rhombohedral Li4 Ni3 O8 Sc1 (space group R-3m, no. 166); DFT-r2SCAN; density: 4.49 g/cm³; energy above competing phases: 54 meV/atom; cohesive energy: 4.86 eV/atom
KCrS2 (space group R-3m); DFT-r2SCAN; density: 3.16 g/cm³; energy above competing phases: -60 meV/atom; cohesive energy: 3.82 eV/atom